{"compound": "e + Rh(OAc) → Rh+ + OAc- + e (ion-pair production, gas phase)", "method": "CCSD(T)//ωB97X-D3(BJ)", "remark": "not checked against measurements; an atom's spin-orbit lowering may be too small", "thermochemical threshold energy at 0 K [eV]": 7.85}
{"compound": "gas-phase dissociative electron attachment e⁻ + In(allyl)2 → In(allyl)⁻ + allyl", "method": "r2SCAN-D4//ωB97X-D3(BJ)", "remark": "not checked against measurements", "thermochemical threshold energy at 0 K [eV]": -0.10}
{"compound": "reaction GeH2(OH2)(g) + e⁻ → GeH(OH2)⁺(g) + H⁻(g) + e⁻", "method": "ωB97M-V//ωB97X-D3(BJ)", "remark": "not checked against measurements", "thermochemical threshold energy at 0 K [eV]": 8.59}
{"compound": "dissociative (e,2e) reaction of gas-phase RuOCl3 leading to neutral RuCl3 and the O⁺ ion", "method": "CCSD(T)//ωB97X-D3(BJ)", "remark": "not checked against measurements; some of this molecule's thresholds have a large triples correction", "thermochemical threshold energy at 0 K [eV]": 17.75}